DFT results

Calculations on a N interstitial in beta-SiC (3C polytype, charge 0, spin 1/2, about C2v symmetry, nucleus: C with 1 N at 1.38 Å and 2 Si at 1.79 Å, with the most spin) with PBEsol on HSE06 geometries yield a carbon-13 contact hyperfine coupling of 48.5 MHz, an anisotropic ¹³C HFC A_aniso (A∥ = A_iso + 2A_aniso) of 59.8 MHz and a Voronoi spin population of the atom of 0.610 electrons.